DFT results

Calculations on Se_{N} in monoclinic Ba₃NF₃ (space group P2₁/m) (site fraction 1/4) with HSE06 yield a computed largest eigenvalue gap in the neighborhood of the Fermi level of 1.306 eV, a computed highest occupied to lowest unoccupied eigenvalue gap of 0.276 eV, a M_tot per cell of 1 Bohr magnetons and a maximum local spin moment of 0.029 Bohr magnetons.

Calculations on monoclinic VWRh₄ (space group P2/m) with RPA@r²SCAN yield an enthalpy of mixing ΔH_mix from the I4/mmm end members WRh₂ and VRh₂ of -8.912 meV per atom.

Calculations on a neutral S vacancy (site 2 of 4) in LiMoS2 (space group P-1) (32-atom cell) with HSE06 yield a computed largest eigenvalue gap in the neighborhood of the Fermi level of 0.969 eV and a computed highest occupied to lowest unoccupied eigenvalue gap of 0.969 eV.

Calculations on Ga_{Al} (13-fold site) in tetragonal Mn₂FeAl₃ (space group P4/mmm) (site fraction 1/12) with HSE06 yield a D(E) averaged from about 0.4 eV below to about 0.4 eV above EF of 0.356 states/eV per atom, a spin polarisation of the electronic states near the Fermi level of -38.73 %, a M_tot per cell of 26.89 Bohr magnetons and a maximum local spin moment of 3.773 Bohr magnetons.

With r2SCAN, we obtain for a neutral Al-on-As antisite (site 2 of 5) in GaAl5PAs5 (space group Pmm2) (24-atom cell) an average outward displacement of the defect's nearest neighbors of 0.091 Å and a largest displacement of a host atom of 0.151 Å.

Calculations on tetragonal NbRhPtCu (space group I4̄m2) with LDA (remark: doubtful: it includes the strain energy of another functional's geometry) yield a ΔHf of -0.47 eV/atom.

Calculations on Na_{Si} (site 2 of 2) in 4H-SiC (site fraction 1/16) with r2SCAN yield a lattice parameter along the a axis of 3.097 Å, a c-axis lattice parameter of 10.23 Å, a mean dopant-site bond length (CN = 4) of 2.223 Å and a relative change in volume per atom of 2.791 %.

Calculations on the tetragonal Ta₂NbMo₃ (110) surface (space group P4/mmm) (film thickness 9.0 Å) with r2SCAN yield a D(E) averaged from about 0.2 eV below to about 0.2 eV above EF of 0.822 states/eV per atom.

With PBEsol, we obtain for V_{Zn}× (site 3 of 3) in tetragonal Sr₂Zn₄AlGe₃ (space group P4̄m2) (30-atom supercell, referenced to the pure elements) a ΔEf of 0.73 eV.

Calculations on Ca4Ag4BiSb3 (space group Pm) with SevenNet-l3i5 (machine-learned potential) yield a ΔHf of -0.66 eV/atom.

With r2SCAN, we obtain for the (11-20) surface of Ba4CaTe5 (space group R-3m) (4.8 Å film) a computed direct band gap of 2.807 eV.

Calculations on the (100) surface of Zr6C2N (space group P42/mnm) (10.8 Å film) with HSE06 yield a D(E) averaged from about 0.2 eV below to about 0.2 eV above EF of 0.445 states/eV per atom.

With r2SCAN, we obtain for P_{Te} (next to 4 Zn) in trigonal HgZn₂S₂Te (space group P3m1) (site fraction 1/8) (remark: doubtful) a M_tot per cell of 0.109 Bohr magnetons and a maximum local spin moment of 0.019 Bohr magnetons.

Calculations on the (11-20) surface of KRhSe2 (space group R3m) (5.7 Å film) with PBEsol yield an ionization potential (IP) of 3.50 eV.

With HSE06, we obtain for V_{Si}× in trigonal Mg₆La₂Si₃ (space group P31m) (calculated in a cell of 66 atoms) a D(E) averaged from about 0.4 eV below to about 0.4 eV above EF of 0.215 states/eV per atom.

With optPBE-vdW, we obtain for Pb substituting for Bi in Nb3Bi (space group Pm-3n) (1 in 8) a D(E) averaged from about 0.4 eV below to about 0.4 eV above EF of 0.832 states/eV per atom.

With r2SCAN, we obtain for As_{Si} (8-fold site) in hexagonal Hf₅Si₄ (space group P6₃/mcm) (4.17% As-doped) a lattice parameter along the a axis of 8.115 Å, a c-axis lattice parameter of 5.568 Å, a mean dopant-site bond length (CN = 8) of 2.690 Å and a relative change in volume per atom of 0.313 %.

With r²SCAN+rVV10, we obtain for tetragonal NiO (space group I4/mmm) a computed Eg of 0.70 eV. As measured, NiO (Fm-3m) has a band gap of 3.55 eV (dip-coated, fired at 400 C).

With HSE06, we obtain for the rhombohedral Pd₂CuIn₄ (101̄1) surface (space group R3̄m) (film thickness 10.9 Å) a workfunction of 3.89 eV.

With r2SCAN, we obtain for the (001) surface of SnGe2 (space group I41/amd) (18.0 Å film, hydrogen-capped) a conduction band minimum below the vacuum level of 4.27 eV.

With PBEsol, we obtain for the rhombohedral BeZn₃S₂Se₂ (112̄0) surface (space group R3m) (film thickness 9.5 Å) an ionization potential (IP) of 5.90 eV.

Calculations on EuZn2Ge2 (space group I4/mmm) with BLYP+U+SOC yield a D(E) averaged from about 0.4 eV below to about 0.4 eV above EF of 0.327 states/eV per atom, a maximum local spin moment of 6.711 Bohr magnetons and a maximum absolute local orbital moment of 0.029 Bohr magnetons.

With r2SCAN, we obtain for rhombohedral Pd₂Te₃ (space group R3̄) a volume of 24.5 Å3/atom.

With LDA, we obtain for P_{Ga}× (site 1 of 3) in orthorhombic ordered Ga₀.₆Al₀.₄P₀.₈Sb₀.₂ (space group Imm2) (50-atom supercell, referenced to the pure elements) (remark: doubtful: it includes the strain energy of another functional's geometry) a ΔEf of 2.48 eV.